Calculations on glassy Se67In17Ge16 with r²SCAN (remark: a learned potential made the glass) yield a low-frequency dielectric constant of 13.1. With r²SCAN, we obtain for glassy La2O3-TiO2-Al2O3-SiO2 (33.8 mol% La2O3, 14.4 mol% SiO2 and 10.1 mol% Al2O3, balance TiO2) (remark: a learned potential made the glass) a low-frequency dielectric constant of 20.3. With r²SCAN with HSE06's shift, we obtain for glassy ZnO-In2O3-SiO2 (20.5 mol% In2O3 and 14.5 mol% SiO2, balance ZnO) (remark: a learned potential made the glass) a real part of the refractive index at 633 nm of 1.986. Calculations on glassy La2O3-TiO2-HfO2-SiO2 (30.7 mol% La2O3, 19.6 mol% HfO2 and 10.5 mol% SiO2, balance TiO2) with r²SCAN with HSE06's shift (remark: a learned potential made the glass) yield a calculated band gap energy by the Tauc method of 4.78 eV and a real part of the refractive index at 633 nm of 2.074. Calculations on glassy In2O3-Ga2O3-SnO2-ZnO (15.5 mol% SnO2, 12.1 mol% ZnO and 10.3 mol% Ga2O3, balance In2O3) with r²SCAN with HSE06's shift (remark: a learned potential made the glass) yield a real part of the refractive index at 633 nm of 2.105. With r²SCAN with HSE06's shift, we obtain for glassy SnO2-In2O3-SiO2 (19.7 mol% SiO2 and 15.6 mol% In2O3, balance SnO2) (remark: a learned potential made the glass) a calculated band gap energy by the Tauc method of 2.57 eV and a real part of the refractive index at 633 nm of 1.980. With r²SCAN with HSE06's shift, we obtain for glassy Si0.4N0.55H0.05 (mass density 2.577 g cm⁻³) (remark: a learned potential made the glass; this method failed a lab check: refractive index) a real part of the refractive index at 633 nm of 1.983. Calculations on glassy Ga2O3-doped SnO2 (14.9 mol% Ga2O3) with r²SCAN+rVV10 (remark: a learned potential made the glass) yield a density (d) of 6.419 g/cm3, a modulus of elasticity of 144 GPa, an average number of nearest neighbors per cation of 5.70, an average bond length of 2.037 angstrom and a formation energy per atom (E_form) of -1.80 eV atom⁻¹. With r²SCAN, we obtain for amorphous Si89Ca11 oxynitride with 52% N (remark: a learned potential made the glass) a low-frequency dielectric constant of 7.89. With r²SCAN, we obtain for glassy Y2O3-Sc2O3-SiO2-Al2O3 (28.7 mol% Y2O3, 23.8 mol% Sc2O3 and 11.5 mol% Al2O3, balance SiO2) (remark: a learned potential made the glass) a formation energy per atom (ΔEf) of -3.481 eV atom⁻¹. With r²SCAN with HSE06's shift, we obtain for glassy Te74Ge19S7 (remark: a learned potential made the glass; this method failed a lab check: Tauc gap, between like materials) a calculated band gap energy by the Tauc method of 0.687 eV. With r²SCAN+rVV10, we obtain for glassy Te59As30Se11 (remark: a learned potential made the glass) a density (d) of 5.353 g/cm3, a modulus of elasticity of 18.9 GPa, an average coordination number Z of 2.37, an average bond length of 2.656 angstrom and a formation energy per atom (E_form) of 0.0928 eV atom⁻¹. Calculations on amorphous Hf64Al31Ti5 oxide with r²SCAN+rVV10 (remark: a learned potential made the glass) yield a density (d) of 7.622 g/cm3, a modulus of elasticity of 140 GPa, an average number of nearest neighbors per cation of 5.81, an average bond length of 2.027 angstrom and a formation energy per atom (E_form) of -3.55 eV atom⁻¹. With r²SCAN with HSE06's shift, we obtain for glassy Hf0.56Zr0.44O2 (remark: a learned potential made the glass) a calculated band gap energy by the Tauc method of 5.23 eV and a real part of the refractive index at 633 nm of 2.142. Calculations on glassy Se44As27Sb18Si11 with r²SCAN+D3 (remark: a learned potential made the glass) yield a calculated electronic band gap ignoring tail states of 1.60 eV. With r²SCAN, we obtain for amorphous Sn52Ga27In11Zn10 oxide (remark: a learned potential made the glass) a low-frequency dielectric constant of 13.6.